Computed values

## lithium silicide Li3Si2 (space group R-3m, No. 166)
r2SCAN+rVV10 results
magnetization M: 0.0 Bohr magnetons per atom

## Hg2CdCl2F4 (space group P-3m1)
r2SCAN+rVV10 results
magnetization M: 0.0 Bohr magnetons per atom

## platinum hydride Pt2H (space group Cm, No. 8)
r2SCAN+rVV10 results
magnetization M: 0.0 Bohr magnetons per atom

## trilithium hexafluoroferrate (space group Fm-3m, No. 225)
r2SCAN+U results
magnetization M: 0.0 Bohr magnetons per atom